The (001) surface of Ta10W in C2/m (6.2 Å film) was studied in DFT-PBEsol, where its specific surface energy equals 3.07 J m-2.
Within hybrid DFT (HSE06), the (010) surface of GaAlTe3 in Cc (18.9 Å film) is found to have a specific surface energy of 0.32 J m-2.